Computed values

optB88-vdW//rev-vdW-DF2 gives HCHO* → HCO* + H* on Mo(110) precovered with 4.5 N(CH3)2/nm² (simulation cell of 1.12 nm² in the surface plane) (remark: the same calculation in rev-vdW-DF2 missed its lab check on clean surfaces' barriers; the layer rearranges into a higher form than its reference, and a lower one may exist; any barrier to entering the layer is left out) an ETS relative to the gas-phase reactant of -1.33 eV. RPBE//rev-vdW-DF2 predicts that the reaction Ru(MeCp)2* → Ru(cyclo[C(CH2)CHCHCHCH])(MeCp)* + H* on Ru(0001) precovered with 10.1 H per nm² (simulation cell of 1.59 nm² in the surface plane) (remark: the search may have missed a lower arrangement of the layer; any barrier to entering the layer is left out) has an ETS relative to the gas-phase reactant of 1.50 eV.